1. KCl(100)/GaSb(100) interface: r²SCAN+rVV10 work of separation 0.289 J/m², shortest distance across 2.67 Å, interface dipole -1.46 eV
2. InGaN (In fraction 0.3125)/InAlN (In fraction 0.125) interface grown on ZnO(0001): HSE06+SOC electron barrier from the first layer into the second 1.46 eV, calculated first layer's gap 1.98 eV, calculated second layer's gap 4.15 eV